Task: estimate the PBE0-D3(BJ)//ωB97X-D3(BJ) result for the gas-phase dissociative electron attachment e⁻ + InH(OH) → In(OH)⁻ + H (remark: not checked against measurements).
Answer: thermochemical threshold energy at 0 K 0.73 eV

Q: What does CCSD(T)//ωB97X-D3(BJ) give for gas-phase negative ion formation via e⁻ + AlI2 → AlI + I⁻ (remark: not checked against measurements)?
A: The thermochemical threshold energy at 0 K is -1.36 eV.

Q: What does r2SCAN-D4//ωB97X-D3(BJ) give for the process AlBrI(g) + e⁻ → AlI(g) + Br⁺(g) + 2e⁻ (remark: not checked against measurements)?
A: The thermochemical threshold energy at 0 K is 14.58 eV.

Task: estimate the ωB97M-V//ωB97X-D3(BJ) result for gas-phase negative ion formation via e⁻ + ZrHF3 → ZrF3 + H⁻ (remark: not checked against measurements).
Answer: thermochemical threshold energy at 0 K 2.39 eV

Q: What does r2SCAN-D4//ωB97X-D3(BJ) give for the electron-impact fragmentation of WFCl5 gas into the cation WFCl4⁺ and the atomic anion Cl⁻ (remark: not checked against measurements)?
A: The thermochemical threshold energy at 0 K is 7.37 eV.

Task: estimate the CCSD(T)//ωB97X-D3(BJ) result for gas-phase negative ion formation via e⁻ + TeOBr → TeBr + O⁻ (remark: not checked against measurements).
Answer: thermochemical threshold energy at 0 K 2.16 eV

Q: What does r2SCAN-D4//ωB97X-D3(BJ) give for the gas-phase dissociative electron attachment e⁻ + Hf(NH2)(NMe2)2 → Hf(NMe2)2 + NH2⁻ (remark: not checked against measurements)?
A: The thermochemical threshold energy at 0 K is 3.99 eV.

Task: estimate the r2SCAN-D4//ωB97X-D3(BJ) result for gas-phase negative ion formation via e⁻ + ClNO2 → ClNO + O⁻ (remark: not checked against measurements).
Answer: thermochemical threshold energy at 0 K 1.80 eV

Task: estimate the PBE0-D3(BJ)//ωB97X-D3(BJ) result for the gas-phase dissociative ionization e⁻ + CuCp(C2Me2) → Cu(C2Me2)⁺ + Cp + 2 e⁻ (C2Me2: 2-butyne) (remark: not checked against measurements).
Answer: thermochemical threshold energy at 0 K 9.16 eV

Task: estimate the r2SCAN-D4//ωB97X-D3(BJ) result for the ionizing electron–Ga(PH3) collision yielding PH3⁺ + Ga + 2e in the gas phase (remark: not checked against measurements).
Answer: thermochemical threshold energy at 0 K 10.05 eV

Q: What does PBE0-D3(BJ)//ωB97X-D3(BJ) give for the gas-phase dissociative ionization e⁻ + TaCl4(NSi2H6) → TaCl3(NSi2H6) + Cl⁺ + 2 e⁻ (remark: not checked against measurements)?
A: The thermochemical threshold energy at 0 K is 16.84 eV.

Task: estimate the r2SCAN-D4//ωB97X-D3(BJ) result for the process RuF(CO)3(g) + e⁻ → Ru(CO)3(g) + F⁺(g) + 2e⁻ (remark: not checked against measurements).
Answer: thermochemical threshold energy at 0 K 21.78 eV

Task: estimate the ωB97M-V//ωB97X-D3(BJ) result for the gas-phase dissociative ionization e⁻ + SiCl3(NHMe) → SiCl3 + NHMe⁺ (rearranged) + 2 e⁻ (remark: not checked against measurements).
Answer: thermochemical threshold energy at 0 K 10.44 eV

Task: estimate the ωB97M-V//ωB97X-D3(BJ) result for the gas-phase dissociative electron attachment e⁻ + EtCOMe → CH3CH2CO⁻ + CH3 (parent molecule: 2-butanone) (remark: not checked against measurements).
Answer: thermochemical threshold energy at 0 K 3.19 eV

Q: What does r2SCAN-D4//ωB97X-D3(BJ) give for dissociative electron ionisation of an isolated RhF(NH2) molecule into RhF⁺, neutral NH2 and 2 outgoing electrons (remark: not checked against measurements; a ground state's spin is unsure)?
A: The thermochemical threshold energy at 0 K is 11.97 eV.

Q: What does B2GP-PLYP-D3(BJ)//ωB97X-D3(BJ) give for the gas-phase dissociative ionization e⁻ + IrF3Cl → IrF3⁺ + Cl + 2 e⁻ (remark: not checked against measurements; includes a large, rough spin-orbit shift; a ground state's spin is unsure)?
A: The thermochemical threshold energy at 0 K is 13.63 eV.

Q: What does CCSD(T)//ωB97X-D3(BJ) give for the gas-phase ion-pair formation e⁻ + AlH(OiPr) → Al(OiPr)⁺ + H⁻ + e⁻ (remark: not checked against measurements)?
A: The thermochemical threshold energy at 0 K is 9.28 eV.

Q: What does r2SCAN-D4//ωB97X-D3(BJ) give for gas-phase negative ion formation via e⁻ + SeO2Br → SeOBr + O⁻ (remark: not checked against measurements)?
A: The thermochemical threshold energy at 0 K is 1.20 eV.

Task: estimate the ωB97M-V//ωB97X-D3(BJ) result for InO⁻ formation by electron attachment to gas-phase InOBr with loss of a neutral bromine atom (remark: not checked against measurements).
Answer: thermochemical threshold energy at 0 K 0.44 eV

Q: What does CCSD(T)//ωB97X-D3(BJ) give for the gas-phase dissociative electron attachment e⁻ + SnMeI3 → SnI3 + CH3⁻ (remark: not checked against measurements)?
A: The thermochemical threshold energy at 0 K is 2.59 eV.

Task: estimate the PBE0-D3(BJ)//ωB97X-D3(BJ) result for the gas-phase ion-pair formation e⁻ + CoCl2(py) → CoCl2⁻ + pyridine⁺ + e⁻ (py: pyridine) (remark: not checked against measurements).
Answer: thermochemical threshold energy at 0 K 7.86 eV

Q: What does B2GP-PLYP-D3(BJ)//ωB97X-D3(BJ) give for the process IrF3Cl(g) + e⁻ → IrF2Cl(g) + F⁺(g) + 2e⁻ (remark: not checked against measurements)?
A: The thermochemical threshold energy at 0 K is 20.79 eV.

Task: estimate the r2SCAN-D4//ωB97X-D3(BJ) result for the gas-phase dissociative electron attachment e⁻ + SiF3(OMe) → SiF2(OMe)⁻ + F (remark: not checked against measurements).
Answer: thermochemical threshold energy at 0 K 5.05 eV

Task: estimate the r2SCAN-D4//ωB97X-D3(BJ) result for SbH2⁻ formation by electron attachment to gas-phase SbH2Br with loss of a neutral bromine atom (remark: not checked against measurements).
Answer: thermochemical threshold energy at 0 K 1.43 eV

Task: estimate the PBE0-D3(BJ)//ωB97X-D3(BJ) result for the gas-phase dissociative ionization e⁻ + Te(tBu)2 → Te(tBu)⁺ + tBu + 2 e⁻ (remark: not checked against measurements).
Answer: thermochemical threshold energy at 0 K 9.70 eV

Q: What does B2GP-PLYP-D3(BJ)//ωB97X-D3(BJ) give for electron attachment to an isolated Ta(NH2)5 molecule with dissociation into neutral Ta(NH2)4 and the NH2⁻ anion (remark: not checked against measurements)?
A: The thermochemical threshold energy at 0 K is 3.00 eV.

Q: What does PBE0-D3(BJ)//ωB97X-D3(BJ) give for the gas-phase dissociative ionization e⁻ + HfCl(OH)2 → Hf(OH)2⁺ + Cl + 2 e⁻ (remark: not checked against measurements)?
A: The thermochemical threshold energy at 0 K is 11.63 eV.

Task: estimate the PBE0-D3(BJ)//ωB97X-D3(BJ) result for InO⁻ formation by electron attachment to gas-phase InOCl with loss of a neutral chlorine atom (remark: not checked against measurements).
Answer: thermochemical threshold energy at 0 K 1.08 eV

Task: estimate the CCSD(T)//ωB97X-D3(BJ) result for the gas-phase dissociative ionization e⁻ + BeMe2 → BeMe⁺ + CH3 + 2 e⁻ (remark: not checked against measurements).
Answer: thermochemical threshold energy at 0 K 11.85 eV

Q: What does B2GP-PLYP-D3(BJ)//ωB97X-D3(BJ) give for the gas-phase dissociative ionization e⁻ + SnCl(OMe) → Sn(OMe)⁺ + Cl + 2 e⁻ (remark: not checked against measurements)?
A: The thermochemical threshold energy at 0 K is 10.51 eV.

Task: estimate the PBE0-D3(BJ)//ωB97X-D3(BJ) result for dissociative attachment (e + CdCl → Cd + Cl⁻, gas phase) (remark: not checked against measurements).
Answer: thermochemical threshold energy at 0 K -1.51 eV

Q: What does B2GP-PLYP-D3(BJ)//ωB97X-D3(BJ) give for the gas-phase dissociative ionization e⁻ + SrCp → Sr⁺ + Cp + 2 e⁻ (remark: not checked against measurements)?
A: The thermochemical threshold energy at 0 K is 8.71 eV.